Simulation summary

Within r2SCAN+rVV10, a freestanding HfO2 membrane with (101) faces and 6 cation layers, derived from the tetragonal P42/nmc polymorph (indexed on a 3.6 × 3.6 × 5.2 Å cell, bare, doped with 2 N for O and 1 O vacancy per 45 Å² cell, dopants in the middle layers) (remark: not checked against measurements; the doped film is only metastable) is found to have a mean number of cations bound to N of 4, an average N bond length of 2.190 angstrom, a ⟨q_Bader⟩ of N of -1.74 e, a min. N–N pair distance of 3.40 angstrom, a distance from the O vacancy to the nearest N atom of 2.34 angstrom and a mean per-bond change in bond vector at large distances from the dopants of 0.08 angstrom.